Crystal; System; Theory; Remark; Number of the slab's original bonds that stay broken between surviving atoms after relaxing; new-bond count of the slab between retained atoms, after relaxing
unpassivated a-InGaZnO4; one impact of a neutral 25 eV Ar atom, polar angle 0°, aim offset 0.1 Å from the middle of the largest open gap between the top atoms, incoming line 1.13 Å from O (1.8 Å below top) and 1.83 Å from Zn (2.4 Å below top), 0 K substrate; r2SCAN molecular dynamics; "not checked against measurements; one trajectory, not a mean; a learned potential made the glass"; 9; 11